Q: What does LDA give for Ge₂Si₂C in R3m (-1.2% biaxial strain in the (0001) plane)?
A: The V/N is 16 Å^3/atom.

Q: What does HSE06 give for ZrTa₃C₄ in Cmmm?
A: The V/N is 11 Å^3/atom.

Q: What does HSE06+D3 give for PtN₂O₂ in R3̄m (at 3 GPa)?
A: The V/N is 13 Å^3/atom.

Task: estimate the HSE06 result for WTa2VC3 in R3m.
Answer: V/N 11 Å^3/atom

Q: What does rev-vdW-DF2 give for BaTiNb₂O₈ in P3̄m1 (+1.5% uniaxial strain along [11-20])?
A: The V/N is 17 Å^3/atom.

Q: What does PBEsol give for PdInAu₂Sn₂ in R3m?
A: The V/N is 22 Å^3/atom.

Q: What does PET-OMAD-S (machine-learned potential) give for Sr6TiO8 in Fm-3m?
A: The V/N is 16 Å^3/atom.

Q: What does SOGGA11 give for NbMo4Pt2Al in P-4m2?
A: The V/N is 16 Å^3/atom.

Task: estimate the MS-PBEl result for RbTaF₃ in Pm3̄m (remark: doubtful: the cells may be in different spin or electronic states, so their differences needn't come from the stated change).
Answer: V/N 17 Å^3/atom

Task: estimate the PBEsol result for ordered Mg₀.₂₅Zn₀.₇₅Se₀.₅Te₀.₅ in P3m1.
Answer: V/N 26 Å^3/atom

Task: estimate the rev-vdW-DF2 result for In2Al2SbAs3 in Cm.
Answer: V/N 28 Å^3/atom

Task: estimate the PBEsol result for Sn2SiGe2 in Imm2.
Answer: V/N 27 Å^3/atom